First-principles data

initially unpassivated gold (100) surface with sulfur adsorbed to an areal density of 8.9 atoms/nm², 1.34 nm² surface cell by rev-vdW-DF2//r2SCAN+rVV10 (remark: a rebuilt layer, which a real surface needn't reach; r2SCAN+rVV10 missed its lab check on level shifts) → surface work function 5.79 eV, modification-induced work function change, ΔΦ 0.49 eV
surface step Si₂H₆* + Br* → SiH₃SiH₂* + HBr* on the Si-terminated (112) surface of tetragonal MoSi₂ with 6.5 pre-adsorbed Br per nm², surface cell area 1.24 nm² by harmonic transition-state theory on rev-vdW-DF2 (remark: this method missed its lab check on clean surfaces' barriers; the surface itself rearranges; the layer has a lower arrangement that the search missed; the barrier may be too high, as the path starts above the reactants' lowest state; the layer rearranges into a higher form than its reference, and a lower one may exist) → base-10 logarithm of the per-site forward rate constant in s⁻¹ at 200 °C and unit coverages -9.3, base-10 logarithm of the per-site forward rate constant in s⁻¹ at 300 °C and unit coverages -5.6, base-10 logarithm of the per-site forward rate constant in s⁻¹ at 400 °C and unit coverages -2.9
Ta₄N₅ (I4/m, tetragonal), migration of the calcium interstitial by r²SCAN → net atomic charge of Ca from Bader analysis, lowest-energy state 1.28 e, magnetic moment of the calcium atom in the minimum-energy configuration 0 μ_B, defect relaxation volume in the ground state 10.2 Å³, shortest Ca–N interatomic distance in the most stable configuration 2.26 Å
gas-phase dissociative electron attachment e⁻ + Hf(NMe2)3(NSi2H6) → Hf(NMe2)2(NSi2H6)⁻ + NMe2 by PBE0-D3(BJ)//ωB97X-D3(BJ) (remark: not checked against measurements) → 0 K thermochemical limit for the reaction 3.44 eV
Cu_Si at the CoSi₂(111)/Ti(0001) coincidence interface (Si-terminated CoSi₂), area per solute 0.86 nm², surface cell ratio 7:12, relative rotation 10.9°, residual Ti strain -2.2% / -2.2% by r²SCAN (remark: not checked against measurements; an idealized interface, with no sites tried inside the Ti; the partner has distorted; the host has moments that may be an artifact; the interface was relaxed in a higher electronic state) → solute segregation energy to the energetically preferred site from a substitutional site in bulk CoSi₂ (negative if bound) -0.31 eV
elementary step CH₃NH₂* + * → CH₃NH* + H* on Ni₂Al₃(101̄1) with Al termination by r2SCAN+rVV10//rev-vdW-DF2 (remark: not checked against measurements) → reaction energy at infinite separation of the adsorbed species -0.89 eV
gaseous CHBrI2, name: bromodiiodomethane by binary-encounter-Bethe (BEB) theory on Hartree-Fock orbitals with an ωB97M-V threshold (remark: this method missed its lab check) → maximum of the total ionization cross section σ_ion(E) for electron collisions 16.2 Å²
Al₂SiO₅ glass, one Kr atom, at one cell's bottleneck, in a ring of 4 Al, 2 Si and 6 O atoms, centred 1.93 Å from the nearest atom of the undisturbed glass, closest contact Kr to O 2.62 Å by transition-state theory on r2SCAN+rVV10 (remark: not checked against measurements; a learned potential made the glass; bonds of the glass change; one of the path's saddles is unconfirmed, so the barrier may be too low; uncertain by an order of magnitude or more; a real film may be far more permeable) → log10 P at 25 °C for that cell (dilute-gas permeability P in mol/(m·s·Pa)) -68.1, log10 P at 200 °C for that cell (dilute-gas permeability P in mol/(m·s·Pa)) -48.2, log10 P at 400 °C for that cell (dilute-gas permeability P in mol/(m·s·Pa)) -38.1, log10 P at 900 °C for that cell (dilute-gas permeability P in mol/(m·s·Pa)) -27.9
individual W adatom on Pt(111) in the presence of 0.25 ML of coadsorbed C by r2SCAN+rVV10 (remark: this method missed its lab check on metal adatoms; the program warned about an electronic state; the added element's arrangement is assumed) → adsorption energy relative to the free atom (negative = bound) -6.209 eV
bare hexagonal La2O3(0001), band of the torsion of CH3 bonded to N (mixed with the skeletal bend at N bonded to two C and two La; one mode per cell) at the reacting site after the step SiMe3(NMe2) → SiMe3* + NMe2*, 1.2 nm² cell by rev-vdW-DF2 (remark: not checked against measurements; the product may have lower forms; less sure, as it couples to atoms that were held) → per-cell infrared absorption intensity for light polarized normal to the surface 0.7 km/mol
otherwise clean Si0.25Ge0.75(001)-2×1, band of the Si-H stretch of SiH bonded to two Ge and Si (one mode per cell) at the reacting site before the step Cl* + H* → HCl(g) (at neighbouring atoms of two dimers in one row (Si-Cl and Si-H)), cell area 2.5 nm² by GGA-PBEsol (remark: not checked against measurements; rough, from few k-points) → in-plane IR intensity per cell (x + y) 5.6 km/mol
the aqueous cleavage of the Si-Ge bond of SiF3-Ge(SiH3)3 (a cluster model of SiGe) by OH⁻, 3 further explicit waters, etchant at 1 mol/L, associative path by r2SCAN-D4/SMD//B3LYP-D4 (remark: this method missed its lab check; rough, as its top isn't a saddle; ωB97M-V's barriers for Ge and SiGe are far above those from measured etch rates) → largest free energy barrier at 25 °C measured from the reactants or any preceding minimum 33.2 kJ/mol, base-10 logarithm of the per-bond Eyring rate in s⁻¹ at 25 °C and an etchant concentration of 1 mol L⁻¹ 7.0
polar orthorhombic HfO₂ with Ti substituting for 6.25% of the cations, (001)-oriented film at +2% epitaxial strain, biaxial, one Hf₃₀Ti₂O₆₄ special quasirandom structure, uniform switching in which polar layers become spacers and vice versa by DFT-LDA (remark: not checked against measurements; probably an upper bound) → barrier height for polarization switching 14.1 meV per formula unit
gas-phase dissociative ionization of NbF₅(thf) forming atomic F⁺ and the neutral THF adduct NbF₄(thf) plus 2 e⁻, thf: tetrahydrofuran by PBE0-D3(BJ)//ωB97X-D3(BJ) (remark: not checked against measurements) → 0 K thermochemical limit for the reaction 22.72 eV
amorphous Ga-Zn-O with Ga:Zn = 5:1, O atom (neighbours Ga at 1.93 Å (which has 4 O), Ga at 1.95 Å (5 O), Ga at 1.95 Å (3 O), Zn at 2.37 Å (6 O); 2.67 Å from the defect) at an O vacancy (charge 0; the missing O was bonded to 3 Ga; nearest metals Ga at 1.5 Å, Ga at 1.6 Å, Ga at 2.8 Å, Ga at 3.1 Å and Ga at 3.7 Å) by LAK ΔSCF on r2SCAN geometries (remark: not checked against measurements; a learned potential made the glass) → O 1s core-level binding energy shift relative to the O average in the defect-free film 0.18 eV
AlN, scandium incorporated on the aluminum sublattice next to yttrium incorporated on the aluminum sublattice, charge -1, spin 1/2, about C1 symmetry, nucleus: Y with 5 N at 2.15 to 3.00 Å, part of the defect, 3.05 Å from the atom with the most spin by DD-PBE0 on HSE06 geometries → atomic spin population (Voronoi partitioning) 0.214 electrons